Simulation summary

HSE06 predicts that LaCrTiO6 (lanthanum chromium titanium oxide) (P-31c, no. 163) has a magnitude of the largest Cr magnetic moment within atomic spheres of 0.94 μ_B.
HSE06 gives Ag2Ni2TeO6 (C2/m) a magnitude of the largest Ni magnetic moment within atomic spheres of 1.70 μ_B.
HSE06 gives Ni5GeO4(BO3)2 (Pmc21, no. 26) a magnitude of the largest Ni magnetic moment within atomic spheres of 1.69 μ_B and a magnitude of the largest O magnetic moment within atomic spheres of 0.14 μ_B.
HSE06 predicts that FrPt(SO4)2 (P-1, no. 2) has a magnitude of the largest Pt magnetic moment within atomic spheres of 0.45 μ_B.
HSE06 gives Mg14CoCrO16 (magnesium cobalt chromium oxide) (P4/mmm, no. 123) a magnitude of the largest Cr magnetic moment within atomic spheres of 2.89 μ_B and a magnitude of the largest Co magnetic moment within atomic spheres of 2.28 μ_B.
HSE06 predicts that YSe3O9 (Cc, no. 9) has a magnitude of the largest O magnetic moment within atomic spheres of 0.30 μ_B.
HSE06 predicts that AgIrVO6 (silver iridium vanadium oxide) (P-31c, no. 163) has a magnitude of the largest Ir magnetic moment within atomic spheres of 1.05 μ_B and a magnitude of the largest O magnetic moment within atomic spheres of 0.19 μ_B.
HSE06 predicts that SrMnF6 (strontium manganese fluoride) (R-3, no. 148) has a magnitude of the largest Mn magnetic moment within atomic spheres of 2.53 μ_B.
HSE06 gives CeThNi2Ge2 (cerium thorium nickel germanide) (P-3m1, no. 164) a magnitude of the largest Ce magnetic moment within atomic spheres of 0.97 μ_B.
HSE06 predicts that MgCrP2O7 (P21/c, no. 14) has a magnitude of the largest Cr magnetic moment within atomic spheres of 3.14 μ_B.
HSE06 gives Li8Fe4O11 (lithium iron oxide) (P1, no. 1) a magnitude of the largest Fe magnetic moment within atomic spheres of 3.97 μ_B and a magnitude of the largest O magnetic moment within atomic spheres of 0.36 μ_B.
HSE06 predicts that CaMn2(PO4)2 (C2/c, no. 15) has a magnitude of the largest Mn magnetic moment within atomic spheres of 4.26 μ_B.
HSE06 predicts that Ba2AcIrO6 (barium actinium iridium oxide) (C2/m, no. 12) has a magnitude of the largest Ir magnetic moment within atomic spheres of 0.92 μ_B and a magnitude of the largest O magnetic moment within atomic spheres of 0.17 μ_B.
HSE06 gives CaAgMnCl6 (calcium silver manganese chloride) (P-31c, no. 163) a magnitude of the largest Mn magnetic moment within atomic spheres of 4.18 μ_B and a magnitude of the largest Ag magnetic moment within atomic spheres of 0.17 μ_B.
HSE06 gives Li5RuO6 (lithium ruthenium oxide) (C2/m, no. 12) a magnitude of the largest Ru magnetic moment within atomic spheres of 0.53 μ_B.
HSE06 predicts that Rb3LiMn2Cl9 (P-3m1) has a magnitude of the largest Mn magnetic moment within atomic spheres of 4.19 μ_B.